wurtzite AlN in P63mc, Ge on Al's site next to Li on Al's site, charge 0, spin 1/2, about Cs symmetry, nucleus: N with 4 Al at 1.89 to 1.91 Å, 2.88 Å from the atom with the most spin, mean of 2 alike; HSE06 hybrid DFT; net p spin on the atom (in its PAW sphere): 0.032 electrons
ZrSiO4 in I41/amd, No. 141, Al-H pair (Al_Si–H_i), charge -1, spin 1/2, about C1 symmetry, nucleus: O with 1 H at 0.98 Å, 1 Al at 1.78 Å and 2 Zr at 2.25 to 2.35 Å, 2.25 Å from the atom with the most spin; HSE06 hybrid DFT (remark: this charge is never the stable one); net p spin on the atom (in its PAW sphere): -0.001 electrons
cubic Y2O3, N-Si pair (N_O–Si_Y), charge -1, spin 1/2, on the Y site with 6 O at a mean 2.28 Å, about C1 symmetry, nucleus: O with 1 Si at 1.69 Å and 3 Y at 2.50 to 2.78 Å, 2.62 Å from the atom with the most spin; HSE06 hybrid DFT (remark: this charge is never the stable one); net p spin on the atom (in its PAW sphere): 0.008 electrons
polar orthorhombic HfO2 in Pca21, No. 29, Sc-Ti pair (Sc_Hf–Ti_Hf), charge 0, spin 1/2, about C1 symmetry, nucleus: O with 3 Hf at 2.02 to 2.20 Å, 2.59 Å from the atom with the most spin; HSE06 hybrid DFT (remark: a lower, rearranged state exists; the electron may be partly the host's own); net p spin on the atom (in its PAW sphere): 0.060 electrons